Computed values

r2SCAN on r2SCAN+rVV10 geometries predicts that a Cl atom (no bond to the surface; accepting 2 H bonds from N, accepting an H bond from O) of reacted HCl (split into Cl (with no bond to the surface) and H (on N)) on amorphous Si2N2O with 1.7 NH2, 3.4 OH and 3.4 NH per nm² (coverage 0.85 per nm²) (remark: one small patch, and a learned potential made the glass; the surface is metastable, as it has a lower form; other products may be lower) has a Bader charge of Cl (ground state) of -0.77 e, a Bader charge of Cl (with the core hole, counting its charge) of 0.03 e and an adsorbate's gain of Bader electrons with the core hole (which overstates the charge transfer) of 0.20. r2SCAN on r2SCAN+rVV10 geometries predicts that a Cl atom (bonded to 3 Ir of the surface) of reacted GaCl3 (split into Cl2Ga (on Ir) and Cl (on Ir)) on clean Ir(111) surface (coverage 0.98 per nm²) (remark: other products may be lower) has a Bader charge of Cl (ground state) of -0.34 e, a Bader charge of Cl (with the core hole, counting its charge) of 0.02 e and an adsorbate's gain of Bader electrons with the core hole (which overstates the charge transfer) of 0.67. r2SCAN on r2SCAN+rVV10 geometries predicts that a Cl atom (bonded to 3 Mo of the surface) of the adsorbed product of the step TiCl4 → TiCl3* + Cl* on 0.5 ML O(3-fold hollow)/Mo(110)-(2×1) (coverage 0.89 per nm²) (remark: the product may have lower forms) has a Bader charge of Cl (ground state) of -0.54 e, a Bader charge of Cl (with the core hole, counting its charge) of -0.03 e and an adsorbate's gain of Bader electrons with the core hole (which overstates the charge transfer) of 0.56. r2SCAN on r2SCAN+rVV10 geometries predicts that a Cl atom (bonded to Al, and to Ni of the surface) of intact adsorbed AlCl3 on bare (010) surface of NiSi (space group Pnma, b < a and b < c) (coverage 0.89 per nm²) (remark: the thin slab distorts; the surface is metastable, as it has a lower form) has a Bader charge of Cl (ground state) of -0.74 e, a Bader charge of Cl (with the core hole, counting its charge) of -0.09 e and an adsorbate's gain of Bader electrons with the core hole (which overstates the charge transfer) of 0.49. r2SCAN on r2SCAN+rVV10 geometries gives a Cl atom (bonded to Al of the surface) of reacted HCl (split into Cl (on Al) and H (on O)) on pristine α-Al₂O₃(0001) (coverage 0.73 per nm²) (remark: other products may be lower) a Bader charge of Cl (ground state) of -0.83 e, a Bader charge of Cl (with the core hole, counting its charge) of 0.04 e and an adsorbate's gain of Bader electrons with the core hole (which overstates the charge transfer) of 0.13. r2SCAN on r2SCAN+rVV10 geometries gives a Cl atom (bonded to Cl, and to Hf of the surface) of intact adsorbed Cl2 on hydroxylated m-HfO₂(1̄11) slab with 2.3 singly coordinated and 2.3 bridge-bonded OH groups per nm² of surface (coverage 0.76 per nm²) (remark: less sure, as electrons probably drifted into a level that the hole pulls down) a Bader charge of Cl (with the core hole, counting its charge) of 0.37 e and an adsorbate's gain of Bader electrons with the core hole (which overstates the charge transfer) of 0.42. r2SCAN on r2SCAN+rVV10 geometries gives a Cl atom (in C3H7ClSi; bonded to Si; accepting an H bond from O) of the adsorbed product of the step O-Si(nPr)Cl2* + H → O-Si(nPr)Cl* + HCl (earlier: Si(nPr)Cl3 binds at O-H and loses Cl as HCl) on α-cristobalite SiO₂(101) slab with single (Q3) silanols at a coverage of 4.9 nm⁻² (coverage 0.61 per nm²) (remark: the product may have lower forms) a Bader charge of Cl (ground state) of -0.75 e, a Bader charge of Cl (with the core hole, counting its charge) of 0.01 e and an adsorbate's gain of Bader electrons with the core hole (which overstates the charge transfer) of 0.12. r2SCAN on r2SCAN+rVV10 geometries gives a Cl atom (bonded to Si of the surface) of the adsorbed product of the step MoO2Cl2 → MoO2Cl* + Cl* on bare Si(100) in the p(2×2) buckled-dimer reconstruction (coverage 0.85 per nm²) (remark: the product may have lower forms) a Bader charge of Cl (ground state) of -0.76 e.